H loss from SiH₂Br₂* to give SiHBr₂* and H* on the Si-terminated (10-11) facet of hexagonal-phase MoSi₂
functional: harmonic transition-state theory on RPBE//rev-vdW-DF2
remark: the surface itself rearranges; the saddle is mainly another motion than the bond's breaking; further bonds break past the saddle
common logarithm of the rate constant of the back reaction in s⁻¹ per site, at 300 °C and unit coverages: 5.7

CH₄* → CH₃* + H* on Al-precovered Al/Ni-terminated NiAl(110) (12.8 Al/nm²), 0.94 nm² cell
functional: harmonic transition-state theory on optB88-vdW//rev-vdW-DF2
remark: the same calculation in rev-vdW-DF2 missed its lab check on clean surfaces' barriers; the surface itself rearranges
common logarithm of the rate constant of the back reaction in s⁻¹ per site, at 300 °C and unit coverages: 0.1

the reaction Zn(C2H5)2F* → Zn(C2H5)F* + C2H5* on Ir(111)
functional: harmonic transition-state theory on optB88-vdW//rev-vdW-DF2
remark: the same calculation in rev-vdW-DF2 missed its lab check on barriers; no saddle, as the path falls straight to the products; a reactant or product has no intact minimum
common logarithm of the rate constant of the back reaction in s⁻¹ per site, at 300 °C and unit coverages: -1.4

*CH₃N(CH₃)CH₂C(CH₃)O → *CH₃N(CH₃)CH₂C(CH₂)O + *H over Cu(111)
functional: harmonic transition-state theory on RPBE//rev-vdW-DF2
common logarithm of the rate constant of the back reaction in s⁻¹ per site, at 300 °C and unit coverages: 9.1
log₁₀ of the surface reaction probability per collision from the gas phase at 300 °C: -20.4

reaction Ni(dmap)2* → Ni(CH3N(CH2)CH2CH(CH3)O)(dmap)* + H* on Ni(111), dmap: 1-dimethylamino-2-propoxide
functional: harmonic transition-state theory on r2SCAN+rVV10//rev-vdW-DF2
remark: the same calculation in rev-vdW-DF2 missed its lab check on barriers; its magnetic state may differ from rev-vdW-DF2's
common logarithm of the rate constant of the back reaction in s⁻¹ per site, at 300 °C and unit coverages: 1.6

MoOBr₃* → MoOBr₂* + Br* on Mo(110) already carrying 8.9 × 10¹⁴ C adatoms/cm², 1.12 nm² cell
functional: harmonic transition-state theory on rev-vdW-DF2
remark: this method missed its lab check on clean surfaces' barriers; the surface itself rearranges; the layer rearranges into a higher form than its reference, and a lower one may exist; an adsorbed state may be short-lived; the layer rearranges into a lower form than its reference; the layer has a lower arrangement that the search missed; may include a further rebuilding of the surface
common logarithm of the rate constant of the back reaction in s⁻¹ per site, at 300 °C and unit coverages: 2.3

elementary step *AlI + *H → *Al + *HI on the Al-terminated (110) surface of Al₃Ta
functional: harmonic transition-state theory on optB88-vdW//rev-vdW-DF2
remark: the same calculation in rev-vdW-DF2 missed its lab check on barriers; probably too high; only an estimate, as no saddle converged
common logarithm of the rate constant of the back reaction in s⁻¹ per site, at 300 °C and unit coverages: 13.1

dissociation of adsorbed Mo(NH)Br₃ into adsorbed MoNBr₃ and H on Mo/N-terminated β-Mo₂N(001)
functional: harmonic transition-state theory on r2SCAN+rVV10//rev-vdW-DF2
remark: the same calculation in rev-vdW-DF2 missed its lab check on barriers
common logarithm of the rate constant of the back reaction in s⁻¹ per site, at 300 °C and unit coverages: 2.6